Calculated properties

According to r²SCAN, Fe interstitial at the (111) CTB in silicon in Fd-3m (charge state 0) (remark: not checked against measurements) has a segregation energy at the lowest-energy site in the fault (negative = bound) of -0.016 eV.
At the RPBE on rescaled r2SCAN geometries (VASP) level, Te_Ag at the (111) intrinsic stacking fault in silver in Fm-3m (remark: not checked against measurements) shows a ΔE_seg (site adjacent to the fault plane, nearest position, negative = segregation favored) of -0.040 eV.
At the PBEsol on rescaled r2SCAN geometries (VASP) level, Ga_Al at the (111) intrinsic stacking fault in aluminum in Fm-3m (remark: not checked against measurements) shows a ΔE_seg (site adjacent to the fault plane, nearest position, negative = segregation favored) of -0.031 eV.
At the r2SCAN (VASP) level, substitutional Se on the Si site at the (5,3) triple Shockley stacking fault on the (0001) plane in silicon carbide in P63mc (4H polytype, Zhdanov notation read towards the Si face, charge state 0) (remark: not checked against measurements; a lower structure may be missing) shows a segregation energy E_seg from a cubic site in the bulk to the site nearest the stacking-fault plane (negative values indicate attraction) of 0.051 eV and a segregation energy E_seg from the bulk cubic (k) site to the most favourable site near the fault (negative for binding) of -0.032 eV.
At the rev-vdW-DF2 level, one C atom filling a monovacancy 2.2 Å beneath the Ti(0001) surface (remark: this method missed its lab check on pure metals; magnetic, but relaxed without spin; a whole plane shifted sideways, so it may depend on the slab's size; metastable, as a structure with a displaced host atom lies over 1 eV lower; reference state: metastable, as a structure with a displaced host atom lies over 1 eV lower) shows a segregation energy relative to the equivalent site 4.5 Å below the surface (negative if this site is favored) of -0.64 eV.
At the r²SCAN level, substitutional Co solute on the Ir site at a coherent (111) twin boundary in iridium in Fm-3m (remark: not checked against measurements) shows a ΔE_seg (site adjacent to the fault plane, nearest position, negative = segregation favored) of -0.087 eV.
According to HSE06 on r2SCAN geometries (VASP), Te on P's site at the coherent twin boundary on (111) in BP in F-43m (a rotation twin, charge +1) (remark: not checked against measurements; uncertain by about 0.005 eV from the potential step across the fault) has a dopant segregation energy at the site closest to the fault plane, taken from the side of the polar fault with the lower dopant energy, negative values meaning segregation is favored of -0.052 eV.
According to BEEF-vdW on rescaled rev-vdW-DF2 geometries, In_Si in δ-Ni2Si(100) (Ni termination, depth 3.1 Å) (c > a > b cell setting) (remark: the same calculation in rev-vdW-DF2 missed its lab check on pure metals) has a segregation energy relative to the equivalent site 3.5 Å below the surface (negative if this site is favored) of 0.05 eV.
At the PBEsol on r2SCAN geometries level, substitutional As solute on the C site at a coherent (111) twin boundary in carbon in Fd-3m (0 charge state, its own carrier present, heavy-doping regime) (remark: not checked against measurements) shows a ΔE_seg (site adjacent to the fault plane, nearest position, negative = segregation favored) of -0.153 eV.
At the RPBE on rescaled rev-vdW-DF2 geometries level, a single substitutional Co impurity in the surface plane of Ru(0001) (remark: the same calculation in rev-vdW-DF2 missed its lab check on pure metals; reference state: a lower magnetic state may have been missed) shows a segregation energy relative to the equivalent site 4.2 Å below the surface (negative if this site is favored) of -0.21 eV.
According to PBEsol on r2SCAN geometries, lithium on a zinc site at an I2-type (0001) stacking fault in zinc oxide in P63mc (charge state -1) (remark: not checked against measurements) has a dopant segregation energy at the site closest to the fault plane, taken from the side of the polar fault with the lower dopant energy, negative values meaning segregation is favored of 0.075 eV and a dopant segregation energy at the most favorable site near the fault, taken from the side of the polar fault with the lower dopant energy, negative values meaning segregation is favored of 0.015 eV.
At the RPBE on r2SCAN geometries level, chromium on the tungsten sublattice at the γus configuration for (110) slip by 1/2[1-11] in tungsten in Im-3m (remark: not checked against measurements; the guest's magnetic state differs between sites; this method finds another magnetic state) shows a ΔE_seg (site adjacent to the fault plane, nearest position, negative = segregation favored) of -0.113 eV.
At the BEEF-vdW on rescaled rev-vdW-DF2 geometries level, Mg_Co in CoSi(100) (Co/Si-terminated, site depth 0.9 Å) (Mg does not stay on-site when relaxed) (remark: the same calculation in rev-vdW-DF2 missed its lab check on pure metals) shows a segregation energy relative to the equivalent site 4.3 Å below the surface (negative if this site is favored) of -1.52 eV.
At the r2SCAN+rVV10 on rescaled rev-vdW-DF2 geometries level, substitutional O at the Ni site 1.4 Å below the Al-terminated NiAl(100) surface (O does not stay on-site when relaxed) (remark: the same calculation in rev-vdW-DF2 missed its lab check on pure metals) shows a segregation energy relative to the equivalent site 4.3 Å below the surface (negative if this site is favored) of -2.37 eV.
According to PBEsol on r2SCAN geometries, Ta-site Co at a (0001) planar stacking fault (SF) in tantalum disilicide in P6222 (1/6[2-1-10] translation across the fault plane) (remark: not checked against measurements; the guest's magnetic state differs between sites; this method finds another magnetic state) has a ΔE_seg (site adjacent to the fault plane, nearest position, negative = segregation favored) of 0.477 eV and a ΔE_seg (most favorable site near the fault, negative = segregation favored) of -0.197 eV.
According to r²SCAN, Ti_Ga at the (0001) extrinsic stacking fault in gallium nitride in P63mc (charge state +1) (remark: not checked against measurements) has a dopant segregation energy at the site closest to the fault plane, taken from the side of the polar fault with the lower dopant energy, negative values meaning segregation is favored of 0.165 eV and a dopant segregation energy at the most favorable site near the fault, taken from the side of the polar fault with the lower dopant energy, negative values meaning segregation is favored of 0.044 eV.
According to r²SCAN, Pd_Ru at the (110) APB in ruthenium aluminide in Pm-3m (R = 1/2[1-11], after in-plane sliding away from the ideal structure) (remark: not checked against measurements) has a ΔE_seg (site adjacent to the fault plane, nearest position, negative = segregation favored) of 0.641 eV and a ΔE_seg (most favorable site near the fault, negative = segregation favored) of -0.027 eV.
According to PBEsol on r2SCAN geometries, Mo-site Cu at a (110) planar stacking fault (SF) in molybdenum disilicide in I4/mmm (1/4[1-11] translation across the fault plane) (remark: not checked against measurements) has a ΔE_seg (site adjacent to the fault plane, nearest position, negative = segregation favored) of 0.651 eV and a ΔE_seg (most favorable site near the fault, negative = segregation favored) of -0.149 eV.
According to HSE06 on r2SCAN geometries (VASP), Mg_Al at the (111) intrinsic stacking fault in aluminum antimonide in F-43m (charge state -1) (remark: not checked against measurements; uncertain by about 0.005 eV from the potential step across the fault) has a dopant segregation energy at the site closest to the fault plane, taken from the side of the polar fault with the lower dopant energy, negative values meaning segregation is favored of -0.025 eV.
At the r²SCAN level, interstitial H at the I3 (T2) stacking fault on (0001) in germanium in P63/mmc (charge state +1) (remark: not checked against measurements) shows an E_seg at the lowest-energy site in or beside the fault (negative means bound) of -0.035 eV.
According to PBEsol on r2SCAN geometries, Si-site In at a (001) planar stacking fault (SF) in titanium disilicide in Fddd (displacement vector 1/4[110], lattice parameters b < a < c) (remark: not checked against measurements) has a ΔE_seg (site adjacent to the fault plane, nearest position, negative = segregation favored) of -0.086 eV.
At the PBEsol on rescaled r2SCAN geometries (VASP) level, substitutional Se solute on the P site at a coherent (111) twin boundary in indium phosphide in F-43m (rotation-type twin, total supercell charge +1) (remark: not checked against measurements; uncertain by about 0.005 eV from the potential step across the fault) shows a dopant segregation energy at the site closest to the fault plane, taken from the side of the polar fault with the lower dopant energy, negative values meaning segregation is favored of -0.009 eV.
According to r2SCAN (VASP), Au vacancy at an intrinsic stacking fault on the (111) plane of gold in Fm-3m (remark: not checked against measurements) has a ΔE_seg (site adjacent to the fault plane, nearest position, negative = segregation favored) of 0.058 eV and a ΔE_seg (most favorable site near the fault, negative = segregation favored) of 0.006 eV.
According to PBEsol on r2SCAN geometries, Fe_Al at the (111) intrinsic stacking fault in aluminum arsenide in F-43m (charge state 0) (remark: not checked against measurements) has a ΔE_seg (site adjacent to the fault plane, nearest position, negative = segregation favored) of 0.001 eV and a ΔE_seg (most favorable site near the fault, negative = segregation favored) of -0.016 eV.
According to PBEsol on r2SCAN geometries, tantalum on the copper sublattice at the γus configuration for (110) slip by 1/2[1-10] in copper in Fm-3m (remark: not checked against measurements; the reference site may not be converged) has a ΔE_seg (site adjacent to the fault plane, nearest position, negative = segregation favored) of 0.012 eV and a ΔE_seg (most favorable site near the fault, negative = segregation favored) of -0.172 eV.
According to r2SCAN+rVV10 on rescaled rev-vdW-DF2 geometries, Mo in place of one Sc atom in the top plane of the Sc-terminated ScSi(010) surface (axes c < a < b) (remark: the same calculation in rev-vdW-DF2 missed its lab check on pure metals; reference state: run without spin, though it may be magnetic) has a segregation energy relative to the equivalent site 4.8 Å below the surface (negative if this site is favored) of 0.30 eV.
According to r2SCAN+rVV10 on rescaled rev-vdW-DF2 geometries, Cl in place of one Ti atom 0.2 Å below the Si/Ti-terminated Ti5Si3(0001) surface (Cl relaxes off the site) (remark: the same calculation in rev-vdW-DF2 missed its lab check on pure metals; the slab may have a lower magnetic state; reference state: not fully relaxed) has a segregation energy relative to the equivalent site 5.1 Å below the surface (negative if this site is favored) of -2.68 eV.
According to PBEsol on rescaled r2SCAN geometries (VASP), B_Ga at the (110) APB in gallium arsenide in F-43m (after a lateral shift from the ideal structure, charge state 0) (remark: not checked against measurements; the reference site may not be converged) has a ΔE_seg (site adjacent to the fault plane, nearest position, negative = segregation favored) of -0.198 eV.
At the HSE06 on r2SCAN geometries level, silicon on the aluminum site at the (10-10) inversion domain boundary (IDB*) in aluminum nitride in P63mc (charge state +1) (remark: not checked against measurements) shows a ΔE_seg (site adjacent to the fault plane, nearest position, negative = segregation favored) of 0.034 eV and a ΔE_seg (most favorable site near the fault, negative = segregation favored) of -0.096 eV.
At the r2SCAN+rVV10 on rescaled rev-vdW-DF2 geometries level, As in place of one N atom in the top plane of the TiN(100) surface (As does not stay on-site when relaxed) (remark: the same calculation in rev-vdW-DF2 missed its lab check on pure metals; reference state: run without spin, though it may be magnetic) shows a segregation energy relative to the equivalent site 4.3 Å below the surface (negative if this site is favored) of -5.59 eV.
According to HSE06 on r2SCAN geometries, Sc_In at the (110) APB in indium arsenide in F-43m (after a lateral shift from the ideal structure, charge state 0) (remark: not checked against measurements) has a ΔE_seg (site adjacent to the fault plane, nearest position, negative = segregation favored) of 0.716 eV and a ΔE_seg (most favorable site near the fault, negative = segregation favored) of -0.030 eV.
At the r2SCAN+rVV10 on rescaled rev-vdW-DF2 geometries level, S substituting for one Si atom in the outermost atomic layer of Si-terminated IrSi(011) (c > a > b cell setting) (remark: the same calculation in rev-vdW-DF2 missed its lab check on pure metals; reference state: a whole plane shifted sideways, so it may depend on the slab's size) shows a segregation energy relative to the equivalent site 4.5 Å below the surface (negative if this site is favored) of -1.64 eV.